Within HSE, AlBaGaTe4 [P-42m, No. 111] is found to have a calculated band gap of 1.7 eV. MoPt4 [I4/m, No. 87] was studied in HSE, where its formation energy per atom equals -0.3 eV atom⁻¹. Within GGA-PBEsol, F6SrZr [Fm-3m, No. 225] is found to have a min. optical phonon freq. at Γ (imag. as negative) of 29.15 cm^-1, an average high-frequency dielectric constant of 1.920, a long-wavelength index of refraction (isotropic average) of 1.386 and an optical birefringence (extraordinary minus ordinary) of 0.000. Within r²SCAN, Al3CaSr2 [P4/mmm, No. 123] (constrained to the Sr2CaMg3 lattice) is found to have an average distance from each atom to its closest neighbor of 3.430 Å and a first-shell ⟨d⟩ at the Al site of 3.736 Å. NaTlS2 [R3m] was studied in r²SCAN, where its calculated direct band gap equals 1.125 eV. Within HSE, Hf4N [Pm-3m, No. 221] (under uniaxial strain of -2.25% in the [001] direction, other dimensions fixed) is found to have a D(E) averaged from about 0.2 eV below to about 0.2 eV above EF of 0.750 states/eV per atom, a strain energy of 7.179 meV per atom and a σ_uniaxial (tensile > 0) of -5.970 GPa. Within SevenNet-l3i5 (machine-learned potential), PtAuCuZn [Pmmm] is found to have a GH of 40.53 GPa, a modulus of elasticity (Hill average) of 111.8 GPa, a Poisson's ratio from the Hill-averaged bulk and shear moduli of 0.379, a vL (polycrystal) of 3.782 km s⁻¹, a polycrystalline transverse sound velocity of 1.667 km s⁻¹ and a Debye temperature derived from elastic moduli of 228.0 K. Within GGA-PBEsol, Ti6CoSe2 [P-62m] is found to have an incompressibility of 150 GPa. NiLi7 [Fm-3m] was studied in GGA-PBEsol, where its min. optical phonon freq. at Γ (imag. as negative) equals 20.65 cm^-1. O3SrTi [P2_1/m, No. 11] (uniaxial strain ε = +1.5% along [001]) was studied in r²SCAN, where its lattice parameter a equals 5.798 Å, its lattice constant b equals 3.839 Å, its c-axis length equals 7.954 Å, its volumetric mass density equals 3.701 g/cm^3, its average distance from each atom to its closest neighbor equals 1.956 Å and its minimum first-shell distance around Ti equals 1.751 Å. Experimentally, unstrained O3SrTi (Pm-3m) has a density of 5110 kg/m³ (298 K). Within HSE, FK2O2Rh [P-3m1, No. 164] is found to have a min. optical phonon freq. at Γ (imag. as negative) of 99.00 cm^-1. ScPt2Si2 [I4/mmm] (on the lattice of ScNi2Si2) was studied in GGA-PBEsol, where its calculated band gap equals 0.0 eV. Cd2MgSe5Sn2 [R3m, No. 160] was studied in PET-OMat-S (machine-learned potential), where its GH equals 24.68 GPa, its modulus of elasticity (Hill average) equals 64.22 GPa, its single-crystal elastic constant C11 equals 83.70 GPa, its single-crystal elastic constant C12 equals 34.13 GPa, its single-crystal elastic constant C13 equals 40.78 GPa and its single-crystal elastic constant C33 equals 85.74 GPa. Within GGA-PBEsol, Ta4NiIr7 [C2/m] (+2% biaxial strain in the (001) plane, other dimensions held) is found to have a D(E) averaged from about 0.4 eV below to about 0.4 eV above EF of 0.609 states/eV per atom, a strain energy of 25.59 meV per atom and a half-trace of the in-plane stress tensor (compression negative) of 13.22 GPa. orthorhombic IrSi was studied in r²SCAN, where its calculated band gap equals 0.0 eV. Within r²SCAN, InGa4P3Sb2 [R3m] (on the lattice of InGa4As3Sb2) is found to have a min. optical phonon freq. at Γ (imag. as negative) of 40.79 cm^-1.